First-principles data

* Ta₃Pd [Cmmm]: DFT-PBEsol electrical resistivity at 300 K 21.0 μΩ·cm
* Ca₃SiO [Imma], -2% biaxial strain in the (001) plane: DFT-r2SCAN total energy per atom referenced to zero strain 8.029 meV per atom, average in-plane stress (tensile positive) -3.189 GPa